| formula | space group | functional | volume per atom [Å3/atom] |
|---|---|---|---|
| Ag6Si (silver silicide) | C2/m | HISS | 17.2 |